When Ag4CdSi2S7 [Cc] is calculated with DFT (r2SCAN) (remark: signs depend on the cell's orientation), the piezoelectric strain coefficient (d11) is -1.9 pC/N, the piezoelectric strain coefficient (d12) is -5.6 pC/N, the piezoelectric strain coefficient (d13) is 6.4 pC/N, the piezoelectric strain coefficient (d15) is 5.9 pC/N, the piezoelectric strain coefficient (d24) is -11.1 pC/N and the piezoelectric strain coefficient (d26) is -11.8 pC/N.